Computed values

Compound	Symmetry	Theory	Remark	Result
C1 Ge9	R3m	PBEsol	-	min. optical phonon freq. at Γ (imag. as negative) 46.53 cm^-1
Co2 Li1 P2	I4/mmm	PBEsol	without LO-TO splitting	highest optical phonon frequency at Γ 507 cm^-1
Au1 Ba1 O2	P63/mmc	MACE-MPA-0 (machine-learned potential)	-	volume per atom 23.9 Å³/atom
Zn4Se2STe	I-42m	LDA	doubtful: it includes the strain energy of another functional's geometry	alloy formation enthalpy from the I-42m parent compounds Zn4Se3Te and Zn4S3Te -3.111 meV atom⁻¹